Simulation summary

rhombohedral IGZO (R3m, No. 160), Er_Ga center, chemical potentials referenced to the elemental phases by DFT-HSE06 (remark: the guest's 4f shell is frozen; not checked against measurements) -> energy of defect formation with the Fermi level at the gap centre -3.02 eV, equilibrium charge state for a mid-gap Fermi level 0.00 e, ΔE_f(q = 0) with the Fermi energy at the VBM -3.02 eV
α-cristobalite SiO2(101) with 4.9 single silanols per nm², surface O atom (bonded to Si, and to Al of the adsorbate; 0.3 Å below the adsorbate-free surface's top heavy atom) beside the adsorbed product of the step O-AlMe(OiPr)* + O3 → O-Al(OiPr)(CH2-OOOH)* (earlier: AlMe2(OiPr) monomer binds at O-H and loses Me as CH4), coverage 0.61 per nm² by PBEsol ΔSCF on r²SCAN+rVV10 geometries (remark: its lab check passed, but had no case like this; the product may have lower forms) -> E_B(O 1s) (adsorbate-free surface E_vac = 0, calibrated to one experimental line) 536.95 eV, XPS chemical shift of O 1s from the substrate component -0.99 eV
Ru(0001) with 1.0 O per nm² on its terrace, etch step *Ru + *O → RuO(g) (the Ru is an adatom, and takes O from the terrace), 1.01 nm² cell by r²SCAN+rVV10 -> Ru-O separation at the saddle point (bond formed in the reaction) 2.25 Å, r‡(Ru-O), shorter of two cleaved bonds 2.04 Å, Ru-O distance at the transition state, a bond that the reaction breaks, longer of two 2.46 Å, lower bound on the imaginary frequency of the first-order saddle point 211 cm^-1
C on S's site in free-standing monolayer 1T-SnS2 by r²SCAN+rVV10+SOC (remark: the same atoms are lower as another defect; such values missed their lab check) -> (+1/0) level relative to the valence band maximum 1.17 eV, (+1/0) level's depth below the conduction band minimum 0.78 eV, (+1/0) charge transition level relative to the vacuum level -5.94 eV